formula & symmetry & case & functional & remark & result \\
\hline
Ga3Al2Sb4As & R3m & - & DFT-LDA & doubtful & density of states within about 0.2 eV of the Fermi level 0.024 states/eV per atom \\
Sn3SiO8 & P2/m & at 20 GPa & GLLB-SC & - & electron effective mass 0.33 m_e \\